Calculated properties

- wurtzite gallium mononitride (P6<sub>3</sub>mc, #186), Ga<sub>i</sub>–Cd<sub>Ga</sub> pair, charge +1, spin 1/2, about Cs symmetry, nucleus: Ga with 3 N at 1.93 to 2.02 Å, 1 Cd at 2.43 Å and 5 Ga at 2.46 to 2.60 Å, part of the defect and with the most spin: r²SCAN on HSE06 geometries (remark: this charge is never the stable one; the isotropic part lacks core polarization; in a test radical the isotropic part was over 25% off the all-electron value) isotropic hyperfine parameter a(⁶⁹Ga) 4005 MHz, anisotropic part (A∥ − a<sub>iso</sub>)/2 of the ⁶⁹Ga hyperfine interaction 60.3 MHz
- β-Ga2O3 (C2/m), Cl on O's site next to Zn on Ga's site, charge +1, spin 1/2, on the Ga site with 4 O at a mean 1.84 Å and the O site with 3 Ga at a mean 1.91 Å, about C1 symmetry, nucleus: Ga with 4 O at 1.82 to 1.88 Å, 3.12 Å from the atom with the most spin: HSE06 hybrid DFT (remark: the isotropic part lacks core polarization) isotropic hyperfine parameter a(⁶⁹Ga) -32.4 MHz, anisotropic part (A∥ − a<sub>iso</sub>)/2 of the ⁶⁹Ga hyperfine interaction 0.71 MHz